With r2SCAN with a full core hole, we obtain for an O atom (neighbours Ga at 1.87 Å (which has 4 O), In at 2.16 Å (5 O), Zn at 2.26 Å (5 O), In at 2.34 Å (5 O); 2.39 Å from the defect) at an O vacancy (charge +2; the missing O was bonded to 3 In and 1 Zn; nearest metals Zn at 1.7 Å, In at 2.2 Å, In at 2.3 Å, Ga at 3.1 Å and Ga at 3.3 Å) in amorphous InGaZnO4 (1 eV broadening, energy scale calibrated to ZnO's measured peak) (remark: such values missed their lab check; a learned potential made the glass; includes a lasting rearrangement of the glass) an O K-edge XANES onset energy at σ = 0.25 Mb of 531.73 eV, a centre of gravity of the oxygen K-edge X-ray absorption spectrum over 528–548 eV of 537.96 eV, an O K-edge XAS peak position (1st of 2 peaks) of 533.5 eV and a hν at the 2nd of 2 O K-edge absorption maxima of 537.1 eV.